Computed values

crystal & case & method & remark & 0 K thermochemical limit for the reaction [eV] \\
\hline
gas-phase dissociative electron attachment e⁻ + MgMe(NH2) → Mg(NH2) + CH3⁻ & - & B2GP-PLYP-D3(BJ)//ωB97X-D3(BJ) & not checked against measurements & 2.71 \\
gas-phase dissociative ionization e⁻ + SnCl(OEt) → SnCl⁺ + OEt + 2 e⁻ & - & r2SCAN-D4//ωB97X-D3(BJ) & not checked against measurements; a structure keeps a stray imaginary mode & 10.53 \\
the gas-phase ion-pair formation e⁻ + TiF4(OH2) → TiF4⁻ + H2O⁺ + e⁻ & - & B2GP-PLYP-D3(BJ)//ωB97X-D3(BJ) & not checked against measurements & 11.32 \\
gas-phase dissociative ionization e⁻ + Ru(C2Me2)(CO)3 → Ru(C2Me2)(CO)2 + CO⁺ + 2 e⁻ & C2Me2: 2-butyne & PBE0-D3(BJ)//ωB97X-D3(BJ) & not checked against measurements & 15.58 \\